Computed values

Formula; Symmetry; Case; Functional; Remark; Result
Ni5Co4(001) surface; I4/mmm, tetragonal; 5.2 Å thin film; HISS; doubtful: it includes the strain energy of another functional's geometry; E_surf 0.97 J m⁻²
Sn2Se3 (tin sesquiselenide); Pnma, orthorhombic; (010) face, 4.0 Å thin film; LDA; -; computed minimum direct band gap 1.968 eV
Rh3Si; I4/mcm, tetragonal; -; rev-vdW-DF2; doubtful: it includes the strain energy of another functional's geometry; heat of formation -0.44 eV atom⁻¹
Ga6HgAg3Ba2; P-6m2, hexagonal; -; HSE12s; -; computed bandgap energy 0.00 eV
WMo4S10; Cm; sheet, 2 layers; optB88-vdW; -; electron affinity 4.35 eV
ordered YTe0.5Se0.5; R3m, rhombohedral; -; rVV10; doubtful; DOS within ~0.4 eV of EF 0.377 states/eV per atom
La2NSeF; C2/m, monoclinic; -; HSE06; -; volume 22.1 A^3/atom
AuBi2Sb; R-3m; (11-20) surface, 10.7 Å film; rMS-RPBEl; -; work function φ 4.18 eV